First-principles data

A Ga atom (bonded to 4 O; 3.67 Å from the defect) at interstitial H (charge -1; as H on metal; nearest metals Ga at 1.5 Å, Ga at 2.6 Å, Ga at 2.7 Å, In at 2.8 Å and Ga at 3.1 Å) in amorphous In-Ga oxide (In:Ga = 1:5) was studied in HSE06 on r²SCAN geometries (remark: such values missed their lab check; a learned potential made the glass; usually not the lowest form at this charge; includes a lasting rearrangement of the glass), where its ⁷¹Ga quadrupole coupling C_Q (eQV_zz/h) equals 23.2 MHz.
Within HSE06 on r²SCAN geometries, a Ga atom (neighbours O at 1.81, 1.84, 1.84 and 1.89 Å; nearest metal Zn at 2.87 Å; 3.58 Å from the defect) at interstitial H (charge +1; as a hydroxyl; nearest metals Zn at 2.4 Å, Ga at 2.4 Å, Ga at 2.6 Å, Zn at 2.6 Å and Ga at 2.8 Å) in Ga-Zn-O in the amorphous phase (Ga:Zn at. ratio 2:1) (remark: such values missed their lab check; a learned potential made the glass; includes a lasting rearrangement of the glass) is found to have a ⁷¹Ga quadrupole coupling C_Q (eQV_zz/h) of 19.3 MHz and a quadrupole asymmetry parameter η of 0.12.
Within r2SCAN, a Ga atom (bonded to 5 O at 1.83 to 2.10 Å) in Ga-Zn-O in the amorphous phase (Ga:Zn at. ratio 5:1) (undefected host, quenched structure no. 8) (remark: such values missed their lab check; a learned potential made the glass; the sign means little, as η is near 1) is found to have a ⁷¹Ga quadrupole coupling C_Q (eQV_zz/h) of 23.8 MHz and a quadrupole asymmetry parameter η of 0.97.